{"formula": "Ag3AsSe4", "sg": "Pmn21", "case": "gap: HSE06, wavelength: 589, thickness: 500", "xc": "an independent-particle absorption spectrum (r²SCAN, shifted to HSE06's gap)", "computed height of the onset of absorption above the band gap [eV]": 0.12, "refractive index at 589 nm": 3.61, "birefringence at 589 nm": 0.749}
{"formula": "AgZn2BO4", "sg": "I-42m", "case": "gap: HSE06, wavelength: 589, thickness: 500", "xc": "an independent-particle absorption spectrum (r²SCAN, shifted to HSE06's gap)", "computed height of the onset of absorption above the band gap [eV]": 1.01, "refractive index at 589 nm": 2.03, "birefringence at 589 nm": 0.040}
{"formula": "Rb4ZrTe4 (rubidium zirconium telluride)", "sg": "P42/nmc", "case": "gap: HSE06, wavelength: 589, thickness: 500", "xc": "an independent-particle absorption spectrum (r²SCAN, shifted to HSE06's gap)", "computed height of the onset of absorption above the band gap [eV]": 0.09, "refractive index at 589 nm": 2.26, "birefringence at 589 nm": 0.035}
{"formula": "Ag4HgGe2S7", "sg": "Cc", "case": "gap: HSE06, wavelength: 589, thickness: 500", "xc": "an independent-particle absorption spectrum (r²SCAN, shifted to HSE06's gap)", "computed height of the onset of absorption above the band gap [eV]": 0.08, "refractive index at 589 nm": 2.83, "birefringence at 589 nm": 0.120}
{"formula": "Ba2HfS4 (barium hafnium sulfide)", "sg": "I4/mmm", "case": "gap: G0W0, wavelength: 589, thickness: 500", "xc": "an independent-particle absorption spectrum (r²SCAN, shifted to G0W0's gap)", "computed height of the onset of absorption above the band gap [eV]": 0.32, "refractive index at 589 nm": 2.55, "birefringence at 589 nm": 0.071}
{"formula": "ordered Mg0.5Zn0.5O", "sg": "P3m1", "case": "gap: HSE06, wavelength: 589, thickness: 500", "xc": "an independent-particle absorption spectrum (r²SCAN, shifted to HSE06's gap)", "computed height of the onset of absorption above the band gap [eV]": 0.02, "refractive index at 589 nm": 1.81, "birefringence at 589 nm": 0.002}
{"formula": "strontium zinc oxide", "sg": "Pnma", "case": "gap: HSE06, wavelength: 589, thickness: 500", "xc": "an independent-particle absorption spectrum (r²SCAN, shifted to HSE06's gap)", "computed height of the onset of absorption above the band gap [eV]": 0.05, "refractive index at 589 nm": 1.94, "birefringence at 589 nm": 0.043}
{"formula": "CaSiP2", "sg": "P41212", "case": "gap: HSE06, wavelength: 589, thickness: 500", "xc": "an independent-particle absorption spectrum (r²SCAN, shifted to HSE06's gap)", "computed height of the onset of absorption above the band gap [eV]": 0.59, "refractive index at 589 nm": 3.28, "birefringence at 589 nm": 0.029}